DFT results

Calculations on Ga-site-doped GaSb (F-43m) with 5.5×10²⁰ Y atoms per cm³ (3.12% of that sublattice) (q = 0 dopants in a periodic supercell, undoped-host r2SCAN+rVV10 lattice parameters, 3m site symmetry, scalar-relativistic) with LAK on r²SCAN geometries (remark: not checked against measurements; another form is close in energy, and other methods may prefer it) yield an energy shift of the top of the valence band on doping, with the cores of the host atoms lined up of 0.088 eV, a spectral weight retained by the valence band edge of 88 %, a proportion of the VBM wavefunction residing on Y of 1.9 %, a shift of the conduction band minimum on doping, referenced to the host atomic cores of 0.042 eV, an unfolded weight at the conduction band edge E_c of 83 % and an atom-projected weight of Y at the conduction band edge E_C of 0.5 %.

With r²SCAN, we obtain for Si3Ge (P-4m2) with N on 0.694% of the Si sites (2.5×10²⁰ cm⁻³) (ordered alloy, periodic array of neutral dopants, site beside 4 Si, at the undoped r2SCAN lattice, site symmetry m, no spin-orbit coupling) (remark: not checked against measurements) an energy shift of the top of the valence band on doping, with the cores of the host atoms lined up of -0.008 eV, a spectral weight retained by the valence band edge of 95 %, a proportion of the VBM wavefunction residing on N of 0.7 %, a minority-minus-majority spin splitting of the valence band maximum (VBM) of -0.010 eV, a shift of the conduction band minimum on doping, referenced to the host atomic cores of 0.008 eV and an unfolded weight at the conduction band edge E_c of 99 %.

With LAK on r²SCAN+rVV10 geometries, we obtain for 2H-MoTe2 (P63/mmc) with F on 1% of the Te sites (2.6×10²⁰ cm⁻³) (bulk layered crystal, periodic array of neutral dopants, at the undoped r2SCAN+rVV10 lattice, site symmetry m, no spin-orbit coupling) (remark: not checked against measurements; another form is close in energy, and other methods may prefer it) an energy shift of the top of the valence band on doping, with the cores of the host atoms lined up of 0.001 eV, a spectral weight retained by the valence band edge of 98 %, a proportion of the VBM wavefunction residing on F of 0.1 %, a minority-minus-majority spin splitting of the valence band maximum (VBM) of 0.009 eV, a shift of the conduction band minimum on doping, referenced to the host atomic cores of 0.006 eV and an unfolded weight at the conduction band edge E_c of 96 %.

Calculations on γ-InSe:Zn (R3m) with 2% of In replaced by Zn (3.4 × 10^20 cm^-3) (bulk layered host, neutral dopants in periodic supercell geometry at the site neighboring 3 Se and 1 In (bottom half of the layer in z), lattice held at undoped r2SCAN+rVV10 values, site sym. 3m, w/o SOC) with LAK on r²SCAN+rVV10 geometries (remark: not checked against measurements; another form is close in energy, and other methods may prefer it) yield an energy shift of the top of the valence band on doping, with the cores of the host atoms lined up of 0.073 eV, a spectral weight retained by the valence band edge of 95 %, a proportion of the VBM wavefunction residing on Zn of 1.6 %, a shift of the conduction band minimum on doping, referenced to the host atomic cores of 0.033 eV, an unfolded weight at the conduction band edge E_c of 99 % and an atom-projected weight of Zn at the conduction band edge E_C of 0.4 %.

With r²SCAN, we obtain for substitutionally In-doped MgZnO₂ (Pmc21, 12.5% of Zn sites, 2.6×10²¹ cm⁻³) (atomically ordered alloy, neutral dopants on a regular lattice, r2SCAN cell of the dopant-free crystal, SOC off) (remark: not checked against measurements) an energy shift of the top of the valence band on doping, with the cores of the host atoms lined up of -0.106 eV, a spectral weight retained by the valence band edge of 94 %, a proportion of the VBM wavefunction residing on In of 0.3 %, a shift of the conduction band minimum on doping, referenced to the host atomic cores of -0.402 eV, an unfolded weight at the conduction band edge E_c of 96 % and an atom-projected weight of In at the conduction band edge E_C of 18 %.

Calculations on Zn-site-doped ZnTe (F-43m) with 5.6×10²⁰ Al atoms per cm³ (3.12% of that sublattice) (neutral dopants in a periodic supercell, lattice constants fixed at the undoped r2SCAN+rVV10 values, without SOC) with TASK on r²SCAN geometries (remark: not checked against measurements) yield an energy shift of the top of the valence band on doping, with the cores of the host atoms lined up of -0.069 eV, a spectral weight retained by the valence band edge of 98 %, a proportion of the VBM wavefunction residing on Al of 0.1 %, a shift of the conduction band minimum on doping, referenced to the host atomic cores of -0.094 eV, an unfolded weight at the conduction band edge E_c of 95 % and an atom-projected weight of Al at the conduction band edge E_C of 3.9 %.

With r²SCAN, we obtain for Sb-site-doped AlSb (F-43m) with 5.4×10²⁰ Te atoms per cm³ (3.12% of that sublattice) (neutral dopants in a periodic supercell, lattice constants fixed at the undoped r2SCAN+rVV10 values, without SOC) (remark: not checked against measurements) an energy shift of the top of the valence band on doping, with the cores of the host atoms lined up of -0.055 eV, a spectral weight retained by the valence band edge of 99 %, a proportion of the VBM wavefunction residing on Te of 1.4 %, a shift of the conduction band minimum on doping, referenced to the host atomic cores of -0.052 eV, an unfolded weight at the conduction band edge E_c of 94 % and an atom-projected weight of Te at the conduction band edge E_C of 4.3 %.

Calculations on AlP (F-43m) with Si on 6.25% of the Al sites (1.5×10²¹ cm⁻³) (periodic array of neutral dopants, at the undoped r2SCAN lattice, no spin-orbit coupling) with LAK on r²SCAN geometries (remark: not checked against measurements) yield an energy shift of the top of the valence band on doping, with the cores of the host atoms lined up of -0.062 eV, a spectral weight retained by the valence band edge of 98 %, a proportion of the VBM wavefunction residing on Si of 0.7 %, a shift of the conduction band minimum on doping, referenced to the host atomic cores of -0.103 eV, an unfolded weight at the conduction band edge E_c of 97 % and an atom-projected weight of Si at the conduction band edge E_C of 7.0 %.

With HSE06 on r²SCAN geometries, we obtain for cubic BN (F-43m) doped with Si on 3.12% of the B sites (2.7×10²¹ cm⁻³) (neutral dopants in a periodic supercell, undoped r2SCAN lattice parameters, without SOC) (remark: not checked against measurements) an energy shift of the top of the valence band on doping, with the cores of the host atoms lined up of -0.105 eV, a spectral weight retained by the valence band edge of 99 %, a proportion of the VBM wavefunction residing on Si of 0.6 %, a shift of the conduction band minimum on doping, referenced to the host atomic cores of -0.390 eV, an unfolded weight at the conduction band edge E_c of 98 % and an atom-projected weight of Si at the conduction band edge E_C of 9.4 %.

Calculations on In2O3 (Ia-3) with Pb on 6.25% of the In sites (1.9×10²¹ cm⁻³) (periodic array of neutral dopants, site beside 6 O, at the undoped r2SCAN lattice, site symmetry 2, no spin-orbit coupling) with r²SCAN (remark: not checked against measurements; another form is close in energy, and other methods may prefer it; its carriers are neither clearly free nor bound) yield an energy shift of the top of the valence band on doping, with the cores of the host atoms lined up of -0.051 eV, a spectral weight retained by the valence band edge of 99 %, a proportion of the VBM wavefunction residing on Pb of 0.4 % and a minority-minus-majority spin splitting of the valence band maximum (VBM) of 0.009 eV.

With TASK on r²SCAN geometries, we obtain for hexagonal wurtzite CdSe (P6₃mc) containing 2.4×10²⁰ I per cm³ on Se sites, 1.39% of them (neutral dopants in a periodic supercell, lattice constants fixed at the undoped r2SCAN+rVV10 values, without SOC) (remark: not checked against measurements) an energy shift of the top of the valence band on doping, with the cores of the host atoms lined up of -0.016 eV, a spectral weight retained by the valence band edge of 99 %, a proportion of the VBM wavefunction residing on I of 0.2 %, a shift of the conduction band minimum on doping, referenced to the host atomic cores of -0.026 eV, an unfolded weight at the conduction band edge E_c of 99 % and an atom-projected weight of I at the conduction band edge E_C of 0.4 %.

Calculations on Al-site-doped AlAs (F-43m) with 6.8×10²⁰ C atoms per cm³ (3.12% of that sublattice) (neutral dopants in a periodic supercell, undoped r2SCAN lattice parameters, without SOC) with r²SCAN (remark: not checked against measurements) yield an energy shift of the top of the valence band on doping, with the cores of the host atoms lined up of 0.021 eV, a spectral weight retained by the valence band edge of 98 %, a proportion of the VBM wavefunction residing on C of 0.5 %, a minority-minus-majority spin splitting of the valence band maximum (VBM) of 0.010 eV, a shift of the conduction band minimum on doping, referenced to the host atomic cores of -0.015 eV and an unfolded weight at the conduction band edge E_c of 93 %.

With LAK on r²SCAN geometries, we obtain for cubic BN (F-43m) with O on 3.12% of the N sites (2.7×10²¹ cm⁻³) (periodic array of neutral dopants, at the undoped r2SCAN lattice, no spin-orbit coupling) (remark: not checked against measurements) an energy shift of the top of the valence band on doping, with the cores of the host atoms lined up of -0.121 eV, a spectral weight retained by the valence band edge of 99 %, a proportion of the VBM wavefunction residing on O of 1.7 %, a shift of the conduction band minimum on doping, referenced to the host atomic cores of -0.161 eV, an unfolded weight at the conduction band edge E_c of 97 % and an atom-projected weight of O at the conduction band edge E_C of 2.4 %.

Calculations on In₂O₃ (space group Ia-3) with 6.25% of the In atoms replaced by Bi (1.9×10²¹ cm⁻³) (neutral dopant in a periodic supercell, site coordinated by 6 O, undoped r2SCAN lattice parameters, site symmetry -3, without SOC) with LAK on r²SCAN geometries (remark: not checked against measurements; another form is close in energy, and other methods may prefer it) yield an energy shift of the top of the valence band on doping, with the cores of the host atoms lined up of -0.053 eV, a spectral weight retained by the valence band edge of 94 % and a proportion of the VBM wavefunction residing on Bi of 0.4 %.

Calculations on P-site-doped GaP (F-43m) with 7.7×10²⁰ Si atoms per cm³ (3.12% of that sublattice) (neutral dopants in a periodic supercell, undoped r2SCAN lattice parameters, without SOC) with r²SCAN (remark: not checked against measurements) yield an energy shift of the top of the valence band on doping, with the cores of the host atoms lined up of 0.162 eV, a spectral weight retained by the valence band edge of 90 %, a proportion of the VBM wavefunction residing on Si of 5.6 %, a shift of the conduction band minimum on doping, referenced to the host atomic cores of 0.042 eV, an unfolded weight at the conduction band edge E_c of 99 % and an atom-projected weight of Si at the conduction band edge E_C of 0.6 %.

Calculations on In-site-doped InSb (F-43m) with 4.5×10²⁰ Be atoms per cm³ (3.12% of that sublattice) (neutral dopants in a periodic supercell, lattice constants fixed at the undoped r2SCAN+rVV10 values, without SOC) with TASK on r²SCAN geometries (remark: not checked against measurements) yield an energy shift of the top of the valence band on doping, with the cores of the host atoms lined up of 0.031 eV, a spectral weight retained by the valence band edge of 98 %, a proportion of the VBM wavefunction residing on Be of 0.2 %, a shift of the conduction band minimum on doping, referenced to the host atomic cores of 0.064 eV, an unfolded weight at the conduction band edge E_c of 99 % and an atom-projected weight of Be at the conduction band edge E_C of 1.1 %.

With r²SCAN, we obtain for bulk AlSb (F-43m) in which Te substitutes for 6.25% of the Sb (N_Te = 1.1×10²¹ cm⁻³) (neutral dopants in a periodic supercell, lattice constants fixed at the undoped r2SCAN+rVV10 values, without SOC) (remark: not checked against measurements) an energy shift of the top of the valence band on doping, with the cores of the host atoms lined up of -0.106 eV, a spectral weight retained by the valence band edge of 97 %, a proportion of the VBM wavefunction residing on Te of 2.7 %, a shift of the conduction band minimum on doping, referenced to the host atomic cores of -0.088 eV, an unfolded weight at the conduction band edge E_c of 91 % and an atom-projected weight of Te at the conduction band edge E_C of 6.4 %.

Calculations on 3C-SiC (F-43m) at a substitutional Pb doping level of 7.6×10²⁰/cm³ (1.56% of Si sites) (neutral dopants in a periodic supercell, undoped r2SCAN lattice parameters, without SOC) with TASK on r²SCAN geometries (remark: not checked against measurements) yield an energy shift of the top of the valence band on doping, with the cores of the host atoms lined up of 0.045 eV, a spectral weight retained by the valence band edge of 87 %, a proportion of the VBM wavefunction residing on Pb of 3.5 %, a shift of the conduction band minimum on doping, referenced to the host atomic cores of 0.036 eV, an unfolded weight at the conduction band edge E_c of 98 % and an atom-projected weight of Pb at the conduction band edge E_C of 1.5 %.

Calculations on BAs (F-43m) with Ge on 3.12% of the B sites (1.1×10²¹ cm⁻³) (periodic array of neutral dopants, at the undoped r2SCAN lattice, no spin-orbit coupling) with r²SCAN (remark: not checked against measurements) yield an energy shift of the top of the valence band on doping, with the cores of the host atoms lined up of -0.035 eV, a spectral weight retained by the valence band edge of 99 %, a proportion of the VBM wavefunction residing on Ge of 1.9 %, a shift of the conduction band minimum on doping, referenced to the host atomic cores of -0.113 eV, an unfolded weight at the conduction band edge E_c of 98 % and an atom-projected weight of Ge at the conduction band edge E_C of 5.0 %.

Calculations on Zn-site-doped ZnTe (F-43m) with 2.8×10²⁰ Na atoms per cm³ (1.56% of that sublattice) (neutral dopants in a periodic supercell, lattice constants fixed at the undoped r2SCAN+rVV10 values, without SOC) with r²SCAN (remark: not checked against measurements) yield an energy shift of the top of the valence band on doping, with the cores of the host atoms lined up of 0.048 eV, a spectral weight retained by the valence band edge of 93 %, a proportion of the VBM wavefunction residing on Na of 0.1 %, a shift of the conduction band minimum on doping, referenced to the host atomic cores of 0.032 eV, an unfolded weight at the conduction band edge E_c of 96 % and an atom-projected weight of Na at the conduction band edge E_C of 0.0 %.

Calculations on heavily O-doped Si₃Ge (P-4m2) with 6.25% substitution on the Ge sublattice (7.5×10²⁰ cm⁻³) (ordered alloy, periodic array of neutral dopants, at the undoped r2SCAN lattice, site symmetry mm2, no spin-orbit coupling) with HSE06 on r²SCAN geometries (remark: not checked against measurements) yield an energy shift of the top of the valence band on doping, with the cores of the host atoms lined up of -0.178 eV, a spectral weight retained by the valence band edge of 76 %, a proportion of the VBM wavefunction residing on O of 1.6 %, a shift of the conduction band minimum on doping, referenced to the host atomic cores of 0.213 eV, an unfolded weight at the conduction band edge E_c of 83 % and an atom-projected weight of O at the conduction band edge E_C of 3.6 %.

Calculations on S-substituted 3C-SiC (F-43m) at a doping level of 1.5×10²¹ atoms/cm³ (3.12% of Si lattice positions) (neutral dopants in a periodic supercell, lattice constants fixed at the undoped r2SCAN values, 3m site symmetry, without SOC) with TASK on r²SCAN geometries (remark: not checked against measurements) yield an energy shift of the top of the valence band on doping, with the cores of the host atoms lined up of -0.005 eV, a spectral weight retained by the valence band edge of 91 % and a proportion of the VBM wavefunction residing on S of 2.5 %.

Calculations on V-substituted 3C-SiC (F-43m) at a doping level of 1.5×10²¹ atoms/cm³ (3.12% of Si lattice positions) (neutral dopants in a periodic supercell, lattice constants fixed at the undoped r2SCAN values, -42m site symmetry, without SOC) with HSE06 on r²SCAN geometries (remark: not checked against measurements; another form is close in energy, and other methods may prefer it) yield an energy shift of the top of the valence band on doping, with the cores of the host atoms lined up of -0.116 eV, a spectral weight retained by the valence band edge of 94 %, a proportion of the VBM wavefunction residing on V of 2.4 %, a minority-minus-majority spin splitting of the valence band maximum (VBM) of 0.010 eV, a shift of the conduction band minimum on doping, referenced to the host atomic cores of -0.011 eV and an unfolded weight at the conduction band edge E_c of 90 %.

Calculations on Al-doped cubic ZnS (F-43m) with 3.12% of the Zn sites substituted (8.0×10²⁰ cm⁻³) (neutral dopants in a periodic supercell, undoped r2SCAN lattice parameters, without SOC) with LAK on r²SCAN geometries (remark: not checked against measurements) yield an energy shift of the top of the valence band on doping, with the cores of the host atoms lined up of -0.069 eV, a spectral weight retained by the valence band edge of 97 %, a proportion of the VBM wavefunction residing on Al of 0.1 %, a shift of the conduction band minimum on doping, referenced to the host atomic cores of -0.052 eV, an unfolded weight at the conduction band edge E_c of 99 % and an atom-projected weight of Al at the conduction band edge E_C of 1.8 %.

Calculations on bulk InP (F-43m) in which Ga substitutes for 6.25% of the In (N_Ga = 1.2×10²¹ cm⁻³) (neutral dopants in a periodic supercell, lattice constants fixed at the undoped r2SCAN+rVV10 values, without SOC) with r²SCAN (remark: not checked against measurements) yield an energy shift of the top of the valence band on doping, with the cores of the host atoms lined up of -0.015 eV, a spectral weight retained by the valence band edge of 99 %, a proportion of the VBM wavefunction residing on Ga of 1.1 %, a shift of the conduction band minimum on doping, referenced to the host atomic cores of -0.055 eV, an unfolded weight at the conduction band edge E_c of 99 % and an atom-projected weight of Ga at the conduction band edge E_C of 3.4 %.

With HSE06 on r²SCAN geometries, we obtain for rhenium-doped In₂O₃ (Ia-3) containing 9.5×10²⁰ cm⁻³ of substitutional Re_In (3.12% of that sublattice) (neutral dopant in a periodic supercell, site coordinated by 6 O, undoped r2SCAN lattice parameters, site symmetry -3, without SOC) (remark: not checked against measurements) an energy shift of the top of the valence band on doping, with the cores of the host atoms lined up of -0.052 eV, a spectral weight retained by the valence band edge of 87 %, a proportion of the VBM wavefunction residing on Re of 0.2 %, a shift of the conduction band minimum on doping, referenced to the host atomic cores of -0.064 eV, an unfolded weight at the conduction band edge E_c of 98 % and an atom-projected weight of Re at the conduction band edge E_C of 1.4 %.

With LAK on r²SCAN geometries, we obtain for α-Ga₂O₃ (R-3c) doped with Cl on 2.08% of the O sites (1.3×10²¹ cm⁻³) (neutral dopants in a periodic supercell, undoped r2SCAN lattice parameters, without SOC) (remark: not checked against measurements) an energy shift of the top of the valence band on doping, with the cores of the host atoms lined up of -0.024 eV, a spectral weight retained by the valence band edge of 96 %, a proportion of the VBM wavefunction residing on Cl of 1.5 %, a shift of the conduction band minimum on doping, referenced to the host atomic cores of 0.015 eV, an unfolded weight at the conduction band edge E_c of 98 % and an atom-projected weight of Cl at the conduction band edge E_C of 0.9 %.

Calculations on Te-site-doped CdTe (F-43m) with 4.5×10²⁰ Br atoms per cm³ (3.12% of that sublattice) (neutral dopants in a periodic supercell, lattice constants fixed at the undoped r2SCAN+rVV10 values, without SOC) with TASK on r²SCAN geometries (remark: not checked against measurements) yield an energy shift of the top of the valence band on doping, with the cores of the host atoms lined up of -0.062 eV, a spectral weight retained by the valence band edge of 96 %, a proportion of the VBM wavefunction residing on Br of 0.4 %, a shift of the conduction band minimum on doping, referenced to the host atomic cores of -0.123 eV, an unfolded weight at the conduction band edge E_c of 97 % and an atom-projected weight of Br at the conduction band edge E_C of 1.1 %.

Calculations on C-substituted 2H-MoSe₂ (P63/mmc, 2.08% of Se replaced, N_C = 6.7×10²⁰ cm⁻³) (layered bulk crystal, periodic neutral dopants, pristine r2SCAN+rVV10 cell, no SOC) with TASK on r²SCAN+rVV10 geometries (remark: not checked against measurements) yield an energy shift of the top of the valence band on doping, with the cores of the host atoms lined up of -0.142 eV, a spectral weight retained by the valence band edge of 80 %, a proportion of the VBM wavefunction residing on C of 2.7 %, a shift of the conduction band minimum on doping, referenced to the host atomic cores of -0.010 eV, an unfolded weight at the conduction band edge E_c of 90 % and an atom-projected weight of C at the conduction band edge E_C of 1.3 %.

With LAK on r²SCAN geometries, we obtain for Te-site-doped CdTe (F-43m) with 2.3×10²⁰ P atoms per cm³ (1.56% of that sublattice) (neutral dopants in a periodic supercell, lattice constants fixed at the undoped r2SCAN+rVV10 values, without SOC) (remark: not checked against measurements) an energy shift of the top of the valence band on doping, with the cores of the host atoms lined up of 0.033 eV, a spectral weight retained by the valence band edge of 96 %, a proportion of the VBM wavefunction residing on P of 3.0 %, a shift of the conduction band minimum on doping, referenced to the host atomic cores of 0.012 eV, an unfolded weight at the conduction band edge E_c of 100 % and an atom-projected weight of P at the conduction band edge E_C of 0.7 %.

With LAK on r²SCAN geometries, we obtain for titanium-doped In₂O₃ (Ia-3) containing 4.8×10²⁰ cm⁻³ of substitutional Ti_In (1.56% of that sublattice) (neutral dopant in a periodic supercell, site coordinated by 6 O, undoped r2SCAN lattice parameters, site symmetry 2, without SOC) (remark: not checked against measurements; another form is close in energy, and other methods may prefer it) an energy shift of the top of the valence band on doping, with the cores of the host atoms lined up of -0.017 eV, a spectral weight retained by the valence band edge of 96 %, a proportion of the VBM wavefunction residing on Ti of 0.0 %, a shift of the conduction band minimum on doping, referenced to the host atomic cores of 0.022 eV, an unfolded weight at the conduction band edge E_c of 99 % and an atom-projected weight of Ti at the conduction band edge E_C of 0.3 %.

With LAK on r²SCAN geometries, we obtain for 4H-SiC (P63mc) with Cd on 6.25% of the C sites (3.0×10²¹ cm⁻³) (periodic array of neutral dopants, site beside 4 Si (hexagonal), at the undoped r2SCAN lattice, site symmetry 3m, no spin-orbit coupling) (remark: not checked against measurements; the structure may be peculiar to so small a cell; another form is close in energy, and other methods may prefer it) an energy shift of the top of the valence band on doping, with the cores of the host atoms lined up of -0.254 eV, a spectral weight retained by the valence band edge of 71 % and a proportion of the VBM wavefunction residing on Cd of 0.3 %.